Calculated properties

* non-crystalline SiO₂ with 4.1 surface OH groups per square nanometer, reaction Mo(CO)6 → Mo(CO)5* + CO at a full inhibitor layer of 2,2,6,6-tetramethyl-3,5-heptanedione (enol) (bound by Hthd + OH* → C11H19O2* + H2O; 1.4 per nm²), 1.45 nm² cell, gas at 10 Pa: transition-state theory on optB88-vdW//r2SCAN+rVV10 (remark: not checked against measurements; an unconfirmed saddle; one patch of a glass that a learned potential made; the reference layer relaxed to a lower form; the separated products may be too high; the slab has a lower form; with estimated vibrations) log₁₀ of the net reaction rate per surface site (s⁻¹) at 150 °C, side reactions ignored -13.6, log₁₀ of the net reaction rate per surface site (s⁻¹) at 250 °C, side reactions ignored -11.1, log₁₀ of the net reaction rate per surface site (s⁻¹) at 350 °C, side reactions ignored -9.4
* clean Ru(0001), reaction MoCl5 → MoCl4* + Cl* at a full inhibitor layer of trimethoxy(propyl)silane (bound by Si(nPr)(OMe)3 → SiC6H15O3* + ½ H2; 1.9 per nm²), less one molecule per cell,, 1.57 nm² cell, gas at 10 Pa: transition-state theory on r2SCAN+rVV10 (remark: not checked against measurements; other bonds change too; the product can fall back, so it assumes a further step that takes 1 s; with estimated vibrations) log₁₀ of the net reaction rate per surface site (s⁻¹) at 250 °C, side reactions ignored 4.0, log₁₀ of the net reaction rate per surface site (s⁻¹) at 400 °C, side reactions ignored 3.5, log₁₀ of the net reaction rate per surface site (s⁻¹) at 550 °C, side reactions ignored 3.0
* amorphous Si3N4 with 4.3 NH2 and 4.3 NH per nm², reaction Ru(tmm)(CO)3 → Ru(tmm)(CO)2* + CO (Ru(tmm)(CO)3 = tricarbonyl(trimethylenemethane)ruthenium) at a full inhibitor layer of benzenethiol (bound by PhSH + NH2* → C6H5S* + NH3; 3.4 per nm²), 1.16 nm² cell, gas at 10 Pa: transition-state theory on rev-vdW-DF2//r2SCAN+rVV10 (remark: not checked against measurements; a higher saddle may lie on the way; from a constrained structure, not a true saddle; its edge-sharing tetrahedra may be unusually reactive; one patch of a glass that a learned potential made; the slab has a lower form; with estimated vibrations) log₁₀ of the net reaction rate per surface site (s⁻¹) at 150 °C, side reactions ignored -32.9, log₁₀ of the net reaction rate per surface site (s⁻¹) at 250 °C, side reactions ignored -26.7, log₁₀ of the net reaction rate per surface site (s⁻¹) at 350 °C, side reactions ignored -22.4
* non-crystalline Al₂O₃ with 7.2 surface OH groups per square nanometer, reaction O-[C3H9Si]* + AlMe2(OiPr) → O-AlMe(OiPr)* + [C3H9Si]Me (AlMe2(OiPr) = isopropoxodimethylaluminium) at a full inhibitor layer of (dimethylamino)trimethylsilane (bound by SiMe3(NMe2) + H* → SiC3H9* + C2H7N; 2.7 per nm²), 1.11 nm² cell, gas at 10 Pa: transition-state theory on HSE06-D3(BJ)//r2SCAN+rVV10 (remark: not checked against measurements; one patch of a glass that a learned potential made; the slab has a lower form; with estimated vibrations) log₁₀ of the net reaction rate per surface site (s⁻¹) at 150 °C, side reactions ignored -9.0, log₁₀ of the net reaction rate per surface site (s⁻¹) at 250 °C, side reactions ignored -8.4, log₁₀ of the net reaction rate per surface site (s⁻¹) at 350 °C, side reactions ignored -8.0